First-principles data

orthorhombic AtBr2I (space group Cmc21, #36), at 4 GPa by rVV10 => d_max from At to its first coordination shell 2.986 angstrom, volume strain εV -16.21 %